Compound & Space group & Functional & Remark & Result & experiment \\
\hline
BZT (Ba$_3$ZnTa$_2$O$_9$) & - & r2SCAN & - & lattice thermal conductivity along a at 300 K by the Boltzmann equation in r2SCAN 5.03 W/(m K); lattice thermal conductivity along b at 300 K by the Boltzmann equation in r2SCAN 5.03 W/(m K); lattice thermal conductivity along c at 300 K by the Boltzmann equation in r2SCAN 4.17 W/(m K); free path beyond which half of the heat is carried at 300 K by the Boltzmann equation in r2SCAN 10.2 nm; mean lattice thermal conductivity with one isotope of each element at 300 K by the Boltzmann equation in r2SCAN 4.77 W/(m K); share of the heat-carrying phonons' scattering that is by four-phonon collisions at 300 K by the Boltzmann equation in r2SCAN 8.0 % & thermal conductivity = 3.9 W/(m K) (complex perovskite, ceramic) \\
YScO$_3$ & Pnma & r2SCAN & - & lattice thermal conductivity along a at 300 K by the Boltzmann equation in r2SCAN 3.80 W/(m K); lattice thermal conductivity along b at 300 K by the Boltzmann equation in r2SCAN 3.66 W/(m K); lattice thermal conductivity along c at 300 K by the Boltzmann equation in r2SCAN 3.64 W/(m K); free path beyond which half of the heat is carried at 300 K by the Boltzmann equation in r2SCAN 32.4 nm; mean lattice thermal conductivity with one isotope of each element at 300 K by the Boltzmann equation in r2SCAN 3.71 W/(m K); share of the heat-carrying phonons' scattering that is by four-phonon collisions at 300 K by the Boltzmann equation in r2SCAN 13.5 % & YScO3 (cubic sesquioxide, Ia-3): thermal conductivity = 4.1 W/(m K) (single crystal, undoped) \\
AgCuZnSiTe$_4$ & I$\bar{4}$ & r2SCAN+rVV10 & - & lattice thermal conductivity along a at 300 K by the Boltzmann equation in r2SCAN 2.97 W/(m K); lattice thermal conductivity along b at 300 K by the Boltzmann equation in r2SCAN 2.97 W/(m K); lattice thermal conductivity along c at 300 K by the Boltzmann equation in r2SCAN 2.34 W/(m K); free path beyond which half of the heat is carried at 300 K by the Boltzmann equation in r2SCAN 69.1 nm; mean lattice thermal conductivity with one isotope of each element at 300 K by the Boltzmann equation in r2SCAN 2.80 W/(m K); share of the heat-carrying phonons' scattering that is by four-phonon collisions at 300 K by the Boltzmann equation in r2SCAN 18.0 % & - \\
La$_4$AgTe$_3$ & P2/c & r2SCAN & without scattering by electrons; metallic, and in good metals electrons carry most of the heat; the lattice part leaves out scattering by electrons, so may be too high & lattice thermal conductivity along a at 300 K by the Boltzmann equation in r2SCAN 8.19 W/(m K); lattice thermal conductivity along b at 300 K by the Boltzmann equation in r2SCAN 7.61 W/(m K); lattice thermal conductivity along c at 300 K by the Boltzmann equation in r2SCAN 7.55 W/(m K); mean lattice thermal conductivity with one isotope of each element at 300 K by the Boltzmann equation in r2SCAN 7.95 W/(m K); lattice thermal conductivity in its best direction at 300 K by the Boltzmann equation in r2SCAN 8.40 W/(m K) & - \\